| Compound | Space group | System | Method | Remark | Result | experiment |
|---|---|---|---|---|---|---|
| Ge₃RuSr | I4mm, tetragonal | Ru-site Os, 1 in every 5 substituted | optB88-vdW | doubtful: it includes the strain energy of another functional's geometry | substitution energy 0.46 eV | - |
| As₃In₄Sb | I-42m, tetragonal | As-site Si (site 2 of 2), 1 in every 12 substituted | r2SCAN | - | lattice constant a 6.200 Å; lattice constant c 12.49 Å; mean distance from the doped site to its 4 nearest neighbours 2.589 Å; change in volume per atom -0.384 % | - |
| Sc2Co6B | Fm-3m | neutral Co vacancy, 36-atom cell | BEEF-vdW | - | density of states within about 0.4 eV of the Fermi level 1.163 states/eV per atom; largest spin moment on one atom 0.970 μB | - |
| ZrTa2Pt2Se10 | P3m1 | neutral Ta vacancy (site 2 of 2), 45-atom cell | rVV10 | - | density of states within about 0.4 eV of the Fermi level 0.352 states/eV per atom | - |
| B₄HfNb₂(100) surface | Immm, orthorhombic | 7.9 Å thick | LDA | doubtful: it includes the strain energy of another functional's geometry | surface energy 3.83 J/m² | - |
| silver chloride(100) surface | P4₂/mnm, tetragonal | 7.1 Å thick | HSE06 | - | electron affinity 3.88 eV | AgCl (Fm-3m): electron affinity = 3 eV |
| cubic hafnium pyrovanadate | Pa-3, cubic | O-site C (next to 2 V), 1 in every 28 substituted | HSE06 | - | lattice constant a 8.890 Å; mean distance from the doped site to its 2 nearest neighbours 1.922 Å; change in volume per atom 0.827 % | - |
| Ti5RhSb2 | I4/mcm | (101) surface, 9.2 Å film | r2SCAN | - | surface energy 1.61 J/m² | - |
| IrRh₆Sc | Fm-3m, cubic | - | optB88-vdW | - | density of states within about 0.4 eV of the Fermi level 0.920 states/eV per atom | - |
| Nb2W3Mo4 | P-3m1 | - | HSE06 | - | calculated band gap 0.00 eV | - |
| Au₇Ge₂In | I4/mmm, tetragonal | - | PBEsol | - | volume 18.5 Å³ per atom | - |
| TiTaW4 | Cmmm | V substituting for Ti, 1 in 6 | HSE06 | - | density of states within about 0.4 eV of the Fermi level 0.570 states/eV per atom | - |
| BaO₄SiSr | P2₁/m, monoclinic | neutral O vacancy (site 2 of 3), 56-atom supercell, elemental reference states | PBEsol | - | formation energy 5.87 eV | - |
| Ag₄Au₅Zn | P4/mmm, tetragonal | - | PBEsol | - | formation energy -0.10 eV per atom | - |
| KBiS2 | P-3m1 | neutral Bi vacancy, 36-atom cell | DD-RSH-CAM | doubtful | net spin moment of the cell 3 μB | - |
| AsGa₃Sb₂ | Pmm2, orthorhombic | neutral As interstitial, 24-atom supercell, elemental reference states | HSE06 | doubtful: it includes the strain energy of another functional's geometry | formation energy 2.55 eV | - |
| lithium sodium carbonate | P-62m, hexagonal | O-site N (5-fold site), 1 in every 18 substituted | PBEsol | - | net spin moment of the cell 1 μB; largest spin moment on one atom 0.388 μB | - |
| Cr₂W | Fd-3m, cubic | neutral Cr vacancy, 24-atom cell, Cr-rich growth conditions | HSE06 | doubtful: it includes the strain energy of another functional's geometry | formation energy 0.83 eV | - |
| CaCuO2 | Cmcm | (001) surface, 3.8 Å film | r2SCAN | - | electron affinity 4.15 eV | - |
| O₂Sc₅ | P-1, triclinic | Sc-site Mo (site 3 of 3), 1 in every 20 substituted | BLYP | doubtful: it includes the strain energy of another functional's geometry | substitution energy 1.47 eV | - |
| CuMnSrTe₃(010) surface | P2₁/m, monoclinic | 8.3 Å thick | HSE06 | - | density of states within about 0.2 eV of the Fermi level 0.225 states/eV per atom; spin polarisation near the Fermi level 97.83 %; largest spin moment on one atom 4.426 μB | - |
| Ge₂Si₄Sn | P1, triclinic | Sn-site Sb (next to 1 Ge, 1 Si and 2 Sn), 1 in every 4 substituted | HSE06 | - | substitution energy 0.53 eV | - |
| BNbO₄(110) surface | F-43m, cubic | 8.1 Å thick | PBEsol | - | ionization energy 6.05 eV | - |
| PbFCl-type CeOCl | P4/nmm | (100) surface, 4.0 Å film | MS0 | - | surface energy 0.40 J/m² | - |